DFT results

With PBEsol on HSE06 geometries, we obtain for the (B(Mg) + Va(Mg)) complex in MgO (magnesium oxide) (charge 0, spin 1/2, about Cs symmetry, nucleus: Mg with 6 O at 2.03 to 2.14 Å, 2.14 Å from the atom with the most spin, mean of 2 alike, the lower in isotropic coupling's size of 2 such) (remark: HSE06, which gave the structure, may spread the hole too far) a quadrupole coupling eQVzz/h of ²⁵Mg of -3.49 MHz and a net spin on the atom (in its Voronoi cell) of -0.003 electrons.